[DFT (r2SCAN)] Ga3In3PAs5 (R3, rhombohedral), +0.5% uniaxial strain along [0001]: E(ε) − E(0) = 0.176 meV atom⁻¹, tension-positive uniaxial stress = 0.563 GPa
[DFT-PBEsol] Fe6HfGe6 (P6/mmm, hexagonal), -2.4% biaxial strain in the (10-10) plane (remark: doubtful): E(ε) − E(0) = 17.52 meV atom⁻¹
[DFT (r2SCAN)] Ge4Si7C (P3m1), -0.75% biaxial strain in the (0001) plane: E(ε) − E(0) = 1.490 meV atom⁻¹, half-trace of the in-plane stress tensor (compression negative) = -1.664 GPa
[MACE-MPA-0 (machine-learned potential)] Ca2RuCoSn4 (Amm2), +1.5% biaxial strain in the (001) plane, other dimensions held: E(ε) − E(0) = 5.196 meV atom⁻¹, half-trace of the in-plane stress tensor (compression negative) = 2.438 GPa